monoclinic ZrSe3 (001) on a cubic CeO2 (110) substrate by r²SCAN+rVV10 → ideal work of separation 0.443 J/m^2, shortest interatomic distance across the interface 3.40 Å, potential step due to the interface dipole -0.00621 eV
Fm-3m TaC(100) on Pm-3m ZrRu(100), fit 4 by r²SCAN+rVV10 → ideal work of separation 3.58 J/m^2, shortest interatomic distance across the interface 2.09 Å, Φ(TaC) − Φ(ZrRu) -0.289 eV
hexagonal MgTe (10-10) on a rhombohedral CaPdF6 (12-32) substrate by r²SCAN+rVV10 → ideal work of separation 2.42 J/m^2, shortest interatomic distance across the interface 1.85 Å, potential step due to the interface dipole -1.61 eV
tetragonal CaHI (001) on a cubic NaBr (100) substrate by r²SCAN+rVV10 → ideal work of separation 0.262 J/m^2, shortest interatomic distance across the interface 3.20 Å, potential step due to the interface dipole -0.158 eV
cubic MgTe2 (100) on a tetragonal K2PdCl4 (001) substrate by r²SCAN+rVV10 → ideal work of separation 0.201 J/m^2, shortest interatomic distance across the interface 3.51 Å, potential step due to the interface dipole 1.10 eV
hexagonal AlN (0001)A on a hexagonal ZnO (0001)B substrate, fit 4 by r²SCAN+rVV10 → ideal work of separation 5.01 J/m^2, shortest interatomic distance across the interface 1.82 Å
trigonal Nd2O2S (0001) on a cubic Rb2SnCl6 (111) substrate by r²SCAN+rVV10 → ideal work of separation 0.463 J/m^2, shortest interatomic distance across the interface 2.75 Å, potential step due to the interface dipole 0.522 eV
F-43m ScPtSb(110) on Cc Cu2SiS3(010) by r²SCAN+rVV10 → ideal work of separation 1.08 J/m^2, shortest interatomic distance across the interface 2.38 Å, potential step due to the interface dipole -1.01 eV